TiBe12 (space group I4/mmm) by DFT (r2SCAN) -> magnetic moment 0.0 μB per atom
tetragonal calcium nickel nitride CaNi5N4 (space group P-4m2, tetragonal) by DFT (r2SCAN) -> magnetic moment 0.2 μB per atom